DFT results

Compound  Case  Functional  Remark  Initial-state O 1s binding-energy shift (relative to its element's mean in the defect-free film) [eV]  Initial-state O 1s binding-energy shift (relative to the same atom without the defect) [eV]
a-InGaZnO4 (low density, 4.75 g/cc)  O atom (bonded to 1 In and 2 Ga; 2.65 Å from the defect) at an O vacancy (charge 0; the missing O was bonded to 3 In; nearest metals In at 1.9 Å, In at 2.1 Å, In at 2.4 Å, Ga at 3.3 Å and Ga at 3.6 Å)  r2SCAN  not checked against measurements; a learned potential made the glass; with the core hole its sign may differ  0.38  -0.27
non-crystalline In–Ga–Zn oxide with [In]:[Ga]:[Zn] = 1:3:6  O atom (neighbours Ga at 1.85 Å (which has 4 O), Ga at 1.85 Å (4 O), Zn at 2.02 Å (3 O); 3.46 Å from the defect) at an O vacancy (charge 0; the missing O was bonded to 1 Ga and 2 Zn; nearest metals Ga at 1.5 Å, Zn at 1.6 Å, Zn at 2.6 Å, Ga at 2.9 Å and Zn at 3.7 Å)  r2SCAN  not checked against measurements; a learned potential made the glass; includes a lasting rearrangement of the glass; with the core hole its sign may differ  -0.30  -0.90
non-crystalline In–Ga–Zn oxide with [In]:[Ga]:[Zn] = 5:1:3  O atom (bonded to 4 In; 2.36 Å from the defect) at an O vacancy (charge +2; the missing O was bonded to 4 In; nearest metals In at 2.1 Å, In at 2.4 Å, In at 2.5 Å, In at 2.6 Å and Zn at 3.7 Å)  r2SCAN  not checked against measurements; a learned potential made the glass; without the cell's charged background, about 0.2 eV higher per unit of positive charge; with the core hole its sign may differ  0.45  0.21
non-crystalline In–Ga–Zn oxide with [In]:[Ga]:[Zn] = 3:2:1  O atom (bonded to 3 In and 1 Ga; 3.94 Å from the defect) at interstitial H (charge +1; as a hydroxyl; nearest metals Ga at 2.4 Å, In at 2.6 Å, Zn at 2.6 Å, Ga at 2.8 Å and In at 3.1 Å)  r2SCAN  not checked against measurements; a learned potential made the glass; without the cell's charged background, about 0.2 eV higher per unit of positive charge; with the core hole its sign may differ  0.81  0.15
non-crystalline In–Ga–Zn oxide with [In]:[Ga]:[Zn] = 2:2:1  O atom (bonded to 2 Ga and 1 Zn; 3.09 Å from the defect) at interstitial H (charge -1; as a hydroxyl; nearest metals Ga at 2.3 Å, Ga at 2.8 Å, In at 2.9 Å, Zn at 2.9 Å and In at 3.3 Å)  r2SCAN  not checked against measurements; a learned potential made the glass; metals trap two of the electrons, and in HSE06 such forms are almost never as stable as charge +1; includes a lasting rearrangement of the glass; without the cell's charged background, about 0.2 eV higher per unit of positive charge; with the core hole its sign may differ  0.04  0.14
amorphous form of In2O3  O atom (bonded to 3 In; 3.25 Å from the defect) at an O vacancy (charge +2; the missing O was bonded to 3 In; nearest metals In at 2.1 Å, In at 2.1 Å, In at 2.3 Å, In at 3.5 Å and In at 3.6 Å)  r2SCAN  not checked against measurements; a learned potential made the glass; includes a lasting rearrangement of the glass; without the cell's charged background, about 0.2 eV higher per unit of positive charge; with the core hole its sign may differ  -0.63  -0.03
amorphous In-Ga-Zn oxide (In:Ga:Zn = 1:3:2)  O atom (bonded to 1 In, 1 Ga and 1 Zn; 3.59 Å from the defect) at interstitial H (charge -1; as a hydroxyl; nearest metals Ga at 2.4 Å, Ga at 2.5 Å, Ga at 2.5 Å, Ga at 2.7 Å and In at 3.3 Å)  r2SCAN  not checked against measurements; a learned potential made the glass; it may ionize in a larger cell; metals trap two of the electrons, and in HSE06 such forms are almost never as stable as charge +1; without the cell's charged background, about 0.2 eV higher per unit of positive charge; with the core hole its sign may differ  -0.01  0.58
non-crystalline In–Ga–Zn oxide with [In]:[Ga]:[Zn] = 1:1:4  O atom (neighbours Zn at 1.97 Å (which has 3 O), Ga at 1.97 Å (5 O), Zn at 2.03 Å (4 O), In at 2.19 Å (6 O); 2.66 Å from the defect) at an O vacancy holding one H (charge -1; as H on metal; the missing O was bonded to 1 Ga and 2 Zn; nearest metals Zn at 1.6 Å, Zn at 1.7 Å, Zn at 2.1 Å, Zn at 2.2 Å and Zn at 3.3 Å)  r2SCAN  not checked against measurements; a learned potential made the glass; it may ionize in a larger cell; metals trap two of the electrons, and in HSE06 such forms are almost never as stable as charge +1; includes a lasting rearrangement of the glass; without the cell's charged background, about 0.2 eV higher per unit of positive charge; with the core hole its sign may differ  0.08  0.41
amorphous In-Zn oxide (In:Zn = 2:1)  O atom (bonded to 3 In; 1.87 Å from the defect) at interstitial H (charge -1; as a hydroxyl; nearest metals Zn at 2.5 Å, Zn at 2.6 Å, In at 2.6 Å, In at 2.6 Å and In at 2.8 Å)  r2SCAN  not checked against measurements; a learned potential made the glass; it may ionize in a larger cell; metals trap two of the electrons, and in HSE06 such forms are almost never as stable as charge +1; includes a lasting rearrangement of the glass; without the cell's charged background, about 0.2 eV higher per unit of positive charge; with the core hole its sign may differ  -0.12  0.02
non-crystalline In–Ga–Zn oxide with [In]:[Ga]:[Zn] = 3:1:2  O atom (bonded to 3 In and 1 Zn; 2.99 Å from the defect) at interstitial H (charge -1; as H on metal; nearest metals Zn at 1.7 Å, In at 1.9 Å, Ga at 2.4 Å, Zn at 3.2 Å and In at 3.3 Å)  r2SCAN  not checked against measurements; a learned potential made the glass; usually not the lowest form at this charge; without the cell's charged background, about 0.2 eV higher per unit of positive charge; with the core hole its sign may differ  0.00  -0.03
non-crystalline In–Ga–Zn oxide with [In]:[Ga]:[Zn] = 4:2:3  O atom (bonded to 1 In and 2 Ga; 3.54 Å from the defect) at an O vacancy holding one H (charge -1; as H on metal; the missing O was bonded to 3 In; nearest metals In at 1.4 Å, In at 2.1 Å, In at 2.3 Å, Zn at 2.9 Å and Zn at 3.3 Å)  r2SCAN  not checked against measurements; a learned potential made the glass; it may ionize in a larger cell; metals trap two of the electrons, and in HSE06 such forms are almost never as stable as charge +1; without the cell's charged background, about 0.2 eV higher per unit of positive charge; with the core hole its sign may differ  -0.36  -0.18
non-crystalline In–Ga–Zn oxide with [In]:[Ga]:[Zn] = 2:1:2  O atom (bonded to 2 In, 1 Ga and 1 Zn; 2.35 Å from the defect) at interstitial H (charge -1; as a hydroxyl; nearest metals Zn at 2.5 Å, In at 2.7 Å, Ga at 2.7 Å, Ga at 2.9 Å and Ga at 3.0 Å)  r2SCAN  not checked against measurements; a learned potential made the glass; it may ionize in a larger cell; metals trap two of the electrons, and in HSE06 such forms are almost never as stable as charge +1; includes a lasting rearrangement of the glass; without the cell's charged background, about 0.2 eV higher per unit of positive charge; with the core hole its sign may differ  0.12  -0.12
amorphous In-Ga oxide (In:Ga = 3:1)  O atom (bonded to 3 In; to 4 In without the defect; 3.08 Å from the defect) at an O vacancy (charge 0; the missing O was bonded to 4 In; nearest metals In at 1.9 Å, In at 2.1 Å, In at 2.3 Å, In at 3.0 Å and Ga at 3.2 Å)  r2SCAN  not checked against measurements; a learned potential made the glass; it may ionize in a larger cell; with the core hole its sign may differ  -0.24  -0.09
amorphous ternary oxide containing indium and zinc in a mole ratio of 1 to 1  O atom (bonded to 2 In and 2 Zn; 3.31 Å from the defect) at an O vacancy holding one H (charge +1; as H on metal; the missing O was bonded to 2 In and 1 Zn; nearest metals Zn at 1.9 Å, In at 1.9 Å, In at 2.1 Å, Zn at 3.4 Å and Zn at 3.5 Å)  r2SCAN  not checked against measurements; a learned potential made the glass; without the cell's charged background, about 0.2 eV higher per unit of positive charge; with the core hole its sign may differ  -0.08  0.07
amorphous ternary oxide containing indium and gallium in a mole ratio of 2 to 1  O atom (neighbours Ga at 1.95 Å (which has 5 O), Ga at 2.11 Å (4 O), In at 2.15 Å (5 O), In at 2.22 Å (5 O); 2.49 Å from the defect) at an O vacancy holding two H (charge 0; as two H on metals; the missing O was bonded to 3 In and 1 Ga; nearest metals Ga at 1.9 Å, In at 2.2 Å, In at 2.3 Å, In at 2.5 Å and In at 3.4 Å)  r2SCAN  not checked against measurements; a learned potential made the glass; with the core hole its sign may differ  0.27  0.21
non-crystalline In–Ga–Zn oxide with [In]:[Ga]:[Zn] = 1:4:1  O atom (bonded to 1 In and 2 Ga; 3.15 Å from the defect) at an O vacancy (charge +2; the missing O was bonded to 1 In and 2 Ga; nearest metals Ga at 1.7 Å, Ga at 2.1 Å, In at 2.8 Å, Zn at 3.0 Å and Ga at 3.4 Å)  r2SCAN  not checked against measurements; a learned potential made the glass; without the cell's charged background, about 0.2 eV higher per unit of positive charge; with the core hole its sign may differ  0.45  -0.09
amorphous ternary oxide containing indium and gallium in a mole ratio of 1 to 2  O atom (bonded to 2 In and 1 Ga; 3.11 Å from the defect) at an O vacancy holding one H (charge +1; as H on metal; the missing O was bonded to 4 In; nearest metals In at 2.1 Å, In at 2.2 Å, In at 2.3 Å, Ga at 3.3 Å and In at 3.6 Å)  r2SCAN  not checked against measurements; a learned potential made the glass; without the cell's charged background, about 0.2 eV higher per unit of positive charge; with the core hole its sign may differ  -0.22  0.04
non-crystalline In–Ga–Zn oxide with [In]:[Ga]:[Zn] = 2:1:1  O atom (bonded to 2 In and 1 Ga; to 2 In, 1 Ga and 1 Zn without the defect; 1.36 Å from the defect) at interstitial H (charge -1; as a hydroxyl; nearest metals Zn at 2.1 Å, Zn at 2.3 Å, Ga at 2.3 Å, In at 2.7 Å and In at 3.0 Å)  r2SCAN  not checked against measurements; a learned potential made the glass; it may ionize in a larger cell; metals trap two of the electrons, and in HSE06 such forms are almost never as stable as charge +1; without the cell's charged background, about 0.2 eV higher per unit of positive charge; with the core hole its sign may differ  -0.60  -0.14
amorphous In-Ga-Zn oxide (In:Ga:Zn = 4:1:1)  O atom (bonded to 3 In and 1 Ga; 2.70 Å from the defect) at an O vacancy (charge +2; the missing O was bonded to 3 In and 1 Ga; nearest metals In at 2.2 Å, In at 2.4 Å, Ga at 2.6 Å, In at 2.8 Å and In at 3.8 Å)  r2SCAN  not checked against measurements; a learned potential made the glass; without the cell's charged background, about 0.2 eV higher per unit of positive charge; with the core hole its sign may differ  0.57  0.18
non-crystalline In–Ga–Zn oxide with [In]:[Ga]:[Zn] = 1:1:2  O atom (bonded to 1 In and 2 Ga; 2.92 Å from the defect) at an O vacancy (charge 0; the missing O was bonded to 1 Ga and 2 Zn; nearest metals Ga at 1.5 Å, Zn at 1.6 Å, Zn at 2.0 Å, Zn at 3.5 Å and Zn at 3.6 Å)  r2SCAN  not checked against measurements; a learned potential made the glass; with the core hole its sign may differ  -0.14  -0.15
amorphous ternary oxide containing gallium and zinc in a mole ratio of 1 to 1  O atom (bonded to 1 Ga and 3 Zn; to 1 Ga and 2 Zn without the defect; 2.78 Å from the defect) at interstitial H (charge +1; as a hydroxyl; nearest metals Zn at 2.4 Å, Zn at 2.4 Å, Zn at 2.5 Å, Ga at 2.6 Å and Ga at 2.7 Å)  r2SCAN  not checked against measurements; a learned potential made the glass; includes a lasting rearrangement of the glass; without the cell's charged background, about 0.2 eV higher per unit of positive charge; with the core hole its sign may differ  -0.16  0.22
amorphous ternary oxide containing gallium and zinc in a mole ratio of 1 to 2  O atom (bonded to 2 Ga and 1 Zn; 3.82 Å from the defect) at an O vacancy holding two H (charge +2; as one H on metal and a hydroxyl; the missing O was bonded to 2 Ga and 1 Zn; nearest metals Ga at 1.8 Å, Ga at 1.9 Å, Zn at 2.3 Å, Zn at 2.7 Å and Zn at 3.6 Å)  r2SCAN  not checked against measurements; a learned potential made the glass; without the cell's charged background, about 0.2 eV higher per unit of positive charge; with the core hole its sign may differ  0.45  0.06
amorphous In-Ga-Zn oxide (In:Ga:Zn = 5:1:6)  O atom (bonded to 3 In; 2.50 Å from the defect) at an O vacancy (charge 0; the missing O was bonded to 2 In, 1 Ga and 1 Zn; nearest metals Ga at 1.6 Å, In at 1.8 Å, Zn at 2.3 Å, In at 2.7 Å and In at 3.5 Å)  r2SCAN  not checked against measurements; a learned potential made the glass; with the core hole its sign may differ  -0.18  -0.13
amorphous ternary oxide containing gallium and zinc in a mole ratio of 1 to 5  O atom (bonded to 4 Zn; 3.38 Å from the defect) at an O vacancy (charge 0; the missing O was bonded to 4 Zn; nearest metals Zn at 1.6 Å, Zn at 1.7 Å, Zn at 1.7 Å, Zn at 1.9 Å and Zn at 3.7 Å)  r2SCAN  not checked against measurements; a learned potential made the glass; with the core hole its sign may differ  0.41  0.00